{"compound": "FeCoPt", "space_group": "I4mm", "method": "r2SCAN meta-GGA", "E_f [eV/atom]": -0.20}
{"compound": "Y2In3PuTe6", "space_group": "C2/m", "method": "r2SCAN+rVV10", "principal EFG component V_zz at the Y site [×10²¹ V/m²]": -0.48, "η_Q(Y)": 0.10}